Computed values

According to r²SCAN+U, Mg4Mo2O9 in C2/c, #15 has a me* of 14.00 mₑ.
At the DFT-r2SCAN level, Ba3Sr4(BO3)3F5 in P6_3mc, #186 shows a closest B–O contact distance of 1.38 Å, a closest Sr–F contact distance of 2.40 Å, a closest Ba–O contact distance of 2.69 Å and a closest Ba–F contact distance of 2.71 Å.
According to r²SCAN+rVV10, NpSb in P4/mmm, #123 has a g(EF) of 0.71 per eV per atom.
At the DFT-r2SCAN level, Ti2MoZn in P4/mmm shows a mean imaginary dielectric constant ε₂ due to interband transitions at wavelengths of 800 to 2500 nm of 28.
According to DFT-r2SCAN, V in Pmma has an average QTAIM atomic volume of V of 13.4 Å^3.
At the r²SCAN + SOC level, Sr6ScAl(BO3)6 in R-3, #148 shows a band gap Eg including spin-orbit coupling (r2SCAN) of 5.38 eV.
According to r²SCAN+U, CuGaRhO4 in Imma, #74 has a formation enthalpy of -1.34 eV atom⁻¹.
According to DFT-r2SCAN, Am6HfO12 in R-3, #148 has an Am-site μ_spin magnitude (incl. SOC) of 4.92 μB and a total spin moment M_spin with spin–orbit coupling (SOC) of 33.02 μB per formula unit.
According to DFT-HSE06, CsAg2TaS4 in Ama2, #40 has a calculated Eg of 3.14 eV.
According to DFT-r2SCAN, CaLa2NiPt8 in R-3m has a Ni quadrupolar coupling magnitude of 5.49 MHz and a maximum nickel nuclear quadrupole resonance (NQR) frequency of 2.75 MHz.
At the DFT-r2SCAN level, Tb3Ir2Ge3 in Cmcm, #63 shows a g(EF) of 0.39 per eV per atom.
According to DFT-r2SCAN, Rb2PdF6 in P6_3mc, #186 has a closest Pd–F contact distance of 1.92 Å and a closest Rb–F contact distance of 2.95 Å.
At the r²SCAN shifted to the HSE06 gap level, TiTaSbO6 in P-1, #2 shows a photon energy hν at the 1 per micron onset of direct absorption of 3.76 eV, a calculated absorption onset relative to the band gap of 0.08 eV, a photon energy hν at the 10 per micron onset of direct absorption of 4.07 eV, a direct optical absorption coefficient α at λ = 589 nm of 0.00 per μm and an ideal solar conversion efficiency of a 0.5 micron thick PV cell without phonon-assisted absorption of 0.3 %.
According to DFT-r2SCAN, Fe2TaGe in Fm-3m, #225 has an imaginary part of the interband dielectric function at 3 eV of 21 and an imaginary part of the interband dielectric function at 5 eV of 14.
At the DFT-r2SCAN level, NdYbS3 in Cmcm shows a plasma frequency of 0.28 eV, a square root of the mean-square Fermi velocity of 0.96 ×10⁵ m/s, a ρλ of 763 ×10⁻¹⁶ Ω m², an ωp,min of 0.25 eV, a Drude plasma energy (maximum over directions) of 0.32 eV and a ρλ along the most favorable axis of 643 ×10⁻¹⁶ Ω m².
According to DFT-r2SCAN, La2Ni4PdAs3 in P-4m2, #115 has an optical absorption per unit volume of a small spherical particle in water between 400 and 700 nm of 18 μm²/μm³ and an optical absorption per unit volume of a small spherical particle in water between 700 and 1350 nm of 5.8 μm²/μm³.
According to r²SCAN+rVV10, SrPt2Bi2 in P2_1/m, #11 has an unscreened intraband plasma energy of 3.53 eV, an unscreened plasma energy (minimum over polarisation directions) of 2.57 eV, an energy of the lowest-lying plasmon of 11.43 eV, a plasmonic FOM (−Re ε/Im ε) at 633 nm of 0.16, an αs (opaque sample) of 44 % and a T_vis of a 10 nm film of 36 %.
At the DFT-r2SCAN level, the 155Gd Mössbauer resonance in NaGd2TaO6 in P2_1/c, #14 shows a Gd isomer shift relative to the SmPd3 source of 0.55 mm/s, an eQV_zz(Gd) of 8.57 mm/s, an electric field gradient (EFG) Vzz at gadolinium nuclei of 19.5 ×10²¹ V/m² and a (Vxx − Vyy)/Vzz at the Gd site of 0.97.
At the DFT-r2SCAN level, Y2Pd3Ge2 in C2/m, #12 shows a mean Bader charge on yttrium atoms of 1.70 e, a mean Bader charge on palladium atoms of -0.78 e and a mean Bader charge on germanium atoms of -0.54 e.
According to DFT-r2SCAN, CsTc(O2)2NCl in P212121 has an electric field gradient (EFG) Vzz at chlorine nuclei of 17.9 ×10²¹ V/m², a (Vxx − Vyy)/Vzz at the Cl site of 0.02, a Cl quadrupolar coupling magnitude of 35.3 MHz and a maximum chlorine nuclear quadrupole resonance (NQR) frequency of 17.7 MHz.
According to DFT-r2SCAN, Ca2LaAlN in P4/mmm, #123 has a logarithmic volume derivative of the magnetic moment of -1.30 and a bulk modulus −V(∂P/∂V) of 57.6 GPa.
At the r²SCAN + SOC level, Cr(BF4)2 in C2/c, #15 shows an anisotropy constant K of 0.53 MJ/m³, an E_MAE of 0.44 meV per magnetic atom, an anisotropy field Ba of 3.8 T, a κ (magnetic hardness) of 2.33, an upper bound on (BH)_max of 24 kJ/m³ and a spin-only saturation magnetization μ₀M_s of 0.35 T.
At the DFT-r2SCAN level, SrCu2(BO3)2 in I-42m, #121 shows an electric field gradient (EFG) Vzz at strontium nuclei of -0.37 ×10²¹ V/m², a (Vxx − Vyy)/Vzz at the Sr site of 0.48, a Sr quadrupolar coupling magnitude of 2.70 MHz, a maximum strontium nuclear quadrupole resonance (NQR) frequency of 0.441 MHz, an electric field gradient (EFG) Vzz at copper nuclei of -5.96 ×10²¹ V/m² and a (Vxx − Vyy)/Vzz at the Cu site of 0.27.
According to DFT-HSE06, PbUZrO6 in P-31c, #163 has a calculated Eg^dir of 3.07 eV, a calculated E_gap with SO coupling of 2.89 eV and a calculated lowest direct bandgap including spin-orbit interaction of 2.89 eV.
According to r²SCAN+rVV10 shifted to the HSE06 gap, C20H13N3S in P-1, #2 has a photon energy hν at the 1 per micron onset of direct absorption of 3.18 eV, a calculated absorption onset relative to the band gap of 0.01 eV, a photon energy hν at the 10 per micron onset of direct absorption of 3.26 eV, a direct optical absorption coefficient α at λ = 589 nm of 0.00 per μm and an ideal solar conversion efficiency of a 0.5 micron thick PV cell without phonon-assisted absorption of 3.0 %.
According to DFT-r2SCAN, Tl2GeBr2F2 in I4/mmm, #139 has an ab-plane effective electron mass of 0.59 mₑ and an electron effective mass along the c axis of 0.35 mₑ.
According to DFT-r2SCAN, Y4NiRu3 in I4/mmm, #139 has a net magnetic moment μ of 0.04 μ_B/atom.
At the DFT-r2SCAN level, LaMg4Ir2 in P4_2/mnm, #136 shows a La 5d orbital occupancy per atom of 2.4, a lanthanum 5d band centre (filled states only, Fermi level at zero) of -2.49 eV, a La 4f orbital occupancy per atom of 0.2, a lanthanum 4f band centre (filled states only, Fermi level at zero) of -1.65 eV, an Ir 5d orbital occupancy per atom of 8.6 and an iridium 5d band centre (filled states only, Fermi level at zero) of -2.14 eV.
At the DFT-r2SCAN level, CoNi in R-3m, #166 shows an imaginary part of the interband dielectric function at 0.5 eV of 25, an imaginary part of the interband dielectric function at 0.75 eV of 32, an imaginary part of the interband dielectric function at 1 eV of 39, an imaginary part of the interband dielectric function at 1.25 eV of 27, an imaginary part of the interband dielectric function at 1.5 eV of 29 and an imaginary part of the interband dielectric function at 2 eV of 21.
At the DFT-r2SCAN level, Th2Cu in I4/mcm, #140 shows an ε1 at 633 nm of -25 and an imaginary dielectric function ε2(633 nm) of 33.
At the DFT-r2SCAN level, Nb6PtSb in Pm-3, #200 shows a μ_0M_s of 0.13 T and a DOS spin polarization at EF of -3 %.
According to DFT-r2SCAN, V3NiRu4 in I4/mmm, #139 has a ρλ along the worst axis of 14.7 ×10⁻¹⁶ Ω m² and a spin polarization of the current of -17 %.